Computed values

Within RPBE//r2SCAN+rVV10, the etch step (*O)SiF3 + HCl(g) → *OH + SiClF3(g) (HCl breaking the last Si-O back bond; once the site has reacted with 1 HF) on amorphous SiO2 surface with an OH density of 4.1 nm⁻² (at a site where one Si atom starts bonded to F at 1.56, F at 1.57, F at 1.57, O at 1.59 Å, 1.45 nm² cell) (remark: r2SCAN+rVV10 missed its lab check on barriers; one patch of a glass that a learned potential made; one site of one small amorphous model; the surface is metastable, as it has a lower form) is found to have an energy barrier from the adsorbed state of 1.40 eV, a transition state energy with respect to the separated reactants of 1.41 eV and a barrier for the reverse step, starting from the adsorbed products of 1.13 eV.

The reaction MoHOBr2* + H2 → MoH2OBr* + HBr on Si(100)-(2×1), with one H on each dimer atom, carrying the product of MoO2Br2 → MoOBr2(H)* + O* (with what it took from the surface in brackets) (1.18 nm² cell) was studied in rev-vdW-DF2//r2SCAN+rVV10 (remark: not checked against measurements), where its reaction barrier from the adsorbed state equals 0.92 eV, its ETS relative to the separated reactants equals 0.86 eV, its energy of the adsorbed products relative to the separated reactants equals 0.50 eV, its reaction energy from the separated reactants to the separated products equals 0.75 eV and its reaction energy for desorption of the gaseous product equals 0.25 eV.